DFT results

1. K₂Pb(OH)₆ (potassium hexahydroxoplumbate(IV)) (R3̄): r2SCAN+rVV10 density 4.04 g/cm³, energy above competing phases -28 meV/atom, cohesive energy 3.71 eV/atom
2. thorium brannerite (ThTi₂O₆): HSE06 calculated least direct gap 4.99 eV, calculated band gap with spin-orbit coupling 4.65 eV, density 6.11 g/cm³, energy above competing phases -2 meV/atom [experiment: density 6 g/cm³ (β, brannerite, single crystal, directly measured)]
3. ZrGaF₇ (Cmme): r²SCAN volume 11.9 Å³ per atom
4. Ti₄Sr₄CN₇ (P4̄2m): r²SCAN shear modulus 47 GPa, Young's modulus 125 GPa